First-principles data

V_O near the Si2N2O/Si(001) interface, 0.5 Å into the amorphous Si2N2O from interface 2, at a site bonded to 2 Si / TASK (remark: one site in one model; shallow levels aren't counted) / stable charge across the gap of Si: 0.00 e
CH3CNH adsorbed on the Rh(111) surface / rev-vdW-DF2 / shortest bond from adsorbate C to surface Rh: 2.00 Å / shortest bond from adsorbate N to surface Rh: 2.04 Å / C-H bond length within the adsorbate: 1.10 Å / C-C bond length within the adsorbate: 1.50 Å / C-N bond length within the adsorbate: 1.36 Å / N-H bond length within the adsorbate: 1.03 Å
β-Si3N4(0001) with 6.0 OH and 6.0 NH per nm², carrying the product of O-H* + Ru(EtCp)2 → O-Ru(EtCp)* + EtCpH, reaction Ru(EtCp)* + H2 → RuH* + EtCpH, 1.50 nm² cell / r2SCAN+rVV10 (remark: not checked against measurements; a structure isn't fully relaxed; the slab has a lower form) / reaction energy (from the separated reactants to the separated products): 3.61 eV / desorption energy of the gaseous product: 3.52 eV
InGaZnO4 in a low-density amorphous state at 5.53 g/cm³, Zn atom (bonded to 3 O; to 4 O without the defect; 2.70 Å from the defect) at an O vacancy holding one H (charge +1; as H on metal; the missing O was bonded to 2 In and 1 Zn; nearest metals In at 2.1 Å, In at 2.1 Å, Zn at 2.7 Å, Zn at 3.6 Å and Zn at 3.6 Å) / HSE06 on r2SCAN geometries (remark: such values missed their lab check; a learned potential made the glass) / quadrupole coupling C_Q of ⁶⁷Zn: 54.9 MHz
a-In–Ga–Zn–O with cation ratio In:Ga:Zn = 1:4:1, O atom (bonded to 1 In and 2 Ga; 3.67 Å from the defect) at interstitial H (charge -1; as a hydroxyl; nearest metals Ga at 2.4 Å, Zn at 2.6 Å, In at 2.8 Å, In at 2.9 Å and Ga at 3.2 Å) / r2SCAN (remark: not checked against measurements; a learned potential made the glass; metals trap two of the electrons, and in HSE06 such forms are almost never as stable as charge +1; without the cell's charged background, about 0.2 eV higher per unit of positive charge; with the core hole its sign may differ) / initial-state O 1s binding-energy shift (relative to its element's mean in the defect-free film): 0.04 eV / initial-state O 1s binding-energy shift (relative to the same atom without the defect): -0.21 eV
monoclinic HfO2(010) between W(110) electrodes, O atom (bonded to 3 Hf at 2.04 to 2.33 Å and 1 W at 2.06 Å; 2.1 Å into the monoclinic HfO2(010) from the electrode's outer plane) in a stack / r2SCAN ΔSCF (remark: atoms' shifts narrowly missed their lab check; one small model of the interface; the shift's zero is unsure by a few tenths of an eV) / core-level O 1s binding-energy shift (relative to the mean line 3 to 5.5 Å from the metal in the monoclinic HfO2(010)): -0.21 eV
O-covered Ru(0001) (8.9 O atoms per nm² on the terrace), etch step *RuO2 + *O → RuO3(g) (the Ru is an adatom, and takes O from the terrace), 1.01 nm² cell / rev-vdW-DF2//r2SCAN+rVV10 (remark: not checked against measurements) / reaction energy (to the separated products): 3.70 eV / reaction energy (to the adsorbed products, before desorption): 0.41 eV / desorption energy of the gaseous product: 3.28 eV / reaction energy (to the adsorbed product in its lowest form found): -0.07 eV / desorption energy of the gaseous product (from its lowest adsorbed form found): 3.77 eV
wurtzite GaN (space group P63mc), Y on Ga's site, charge 0 / r2SCAN (remark: such values missed their lab check, which had only other elements) / initial-state Ga 2p binding-energy shift from the perfect crystal (mean over 3 atoms 3.2 Å from the defect's centre): 0.00 eV / initial-state Ga 2p binding-energy shift from the perfect crystal (mean over 7 atoms 3.3 Å from the defect's centre): -0.01 eV / initial-state Ga 2p binding-energy shift from the perfect crystal (one atom 5.1 Å from the defect's centre): 0.13 eV
a-In–Ga–Zn–O with cation ratio In:Ga:Zn = 3:1:2, In atom (bonded to 6 O; to 7 O without the defect; 2.47 Å from the defect) at an O vacancy holding one H (charge +1; as H on metal; the missing O was bonded to 2 In, 1 Ga and 1 Zn; nearest metals Zn at 2.0 Å, In at 2.1 Å, Ga at 2.3 Å, In at 2.5 Å and Zn at 3.2 Å) / HSE06 on r2SCAN geometries (remark: such values missed their lab check, which had only other elements; a learned potential made the glass) / quadrupole coupling C_Q of ¹¹⁵In: 249 MHz
ionizing collision of an electron with a free ZrF2Cl molecule producing ZrF2 + Cl⁺ + 2e / PBE0-D3(BJ)//ωB97X-D3(BJ) (remark: not checked against measurements; a ground state's spin is unsure) / thermochemical threshold energy at 0 K: 18.29 eV
polar orthorhombic (Pca21) HfO2 with La on 3.12% of the cation sites and Ta on 3.12% of the cation sites, stress-free, one quasi-random Hf30LaTaO64 cell / HSE06 / mean static permittivity (at fixed strain): 21.8 / static permittivity along the long axis a (at fixed strain): 19.1 / static permittivity along b (at fixed strain): 23.8 / static permittivity along the polar axis c (at fixed strain): 22.5
electron-attachment-induced cleavage of vapor-phase CuF2 into neutral CuF and the atomic fluorine anion / ωB97M-V//ωB97X-D3(BJ) (remark: not checked against measurements) / thermochemical threshold energy at 0 K: 0.42 eV
SiHF-Si bond cleavage on model Si(100) (edge of a Si10 cage, H caps, etchant: HF2⁻, solvent: water), 3 further explicit waters, etchant at 1 mol/L, associative path / B3LYP-D4/C-PCM (remark: this method missed its lab check; B3LYP-D4 and ωB97M-V disagree, so the saddle may be misplaced) / Gibbs energy rise at 25 °C (between the two points that set ωB97M-V's barrier): 97.4 kJ/mol
the reaction Ti(CH3CH(CH2)CH3)F3* → TiF3* + CH3CH(CH2)CH3* on Al-terminated Al3Ti(110) / optB88-vdW//rev-vdW-DF2 (remark: the same calculation in rev-vdW-DF2 missed its lab check; the saddle has no imaginary mode on a rigid slab; the program warned about an electronic state) / activation barrier from the adsorbed reactant: 0.91 eV
single W-for-Si substitution in the terminating Si plane of IrSi(011), axes b < a < c / r2SCAN+rVV10 on rescaled rev-vdW-DF2 geometries (remark: the same calculation in rev-vdW-DF2 missed its lab check on pure metals; reference state: a whole plane shifted sideways, so it may depend on the slab's size) / segregation energy (from the like site 4.5 Å deep, negative if this site is favored): 0.91 eV
TiN(111), with a full layer of NH in the places of the next N, reaction N-TiCl3* + NH3 → N-TiCl2(NH2)* + HCl (co-reactant's ligand exchange; following N-H* + TiCl4 → N-TiCl3* + HCl; the grafted Ti is bonded to one N and two NH of the surface), 0.93 nm² cell / transition-state theory on RPBE//r2SCAN+rVV10 (remark: r2SCAN+rVV10 missed its lab check on barriers; a lower path may exist; the products lie above the transition state) / log10 of the rate of crossing the barrier in s⁻¹ (from the gas at 1 Torr, per free site, 100 °C): -11.4 / log10 of the rate of crossing the barrier in s⁻¹ (from the gas at 1 Torr, per free site, 200 °C): -8.3 / log10 of the rate of crossing the barrier in s⁻¹ (from the gas at 1 Torr, per free site, 300 °C): -6.3 / log10 of the rate of crossing the barrier in s⁻¹ (from the gas at 1 Torr, per free site, 400 °C): -4.8 / log10 of the rate constant of crossing the barrier in s⁻¹ (from the adsorbed state, 100 °C): -4.4 / log10 of the rate constant of crossing the barrier in s⁻¹ (from the adsorbed state, 200 °C): -0.8